Crystal, Symmetry, System, Functional, Electron band mass [m_0]
orthorhombic C2H3P, Cmc2_1, at the lattice parameters of C2H3As, r²SCAN+D3(BJ), 1.47
Pb5CdSeTe5, P3m1, "-2.4% biaxial strain in the (0001) plane, other dimensions held", SCAN+rVV10, 0.18
WMoS3Se, -, sheet, optB86b-vdW, 0.42
Mg2SnSe4, Fd-3m, -, LAK, 0.07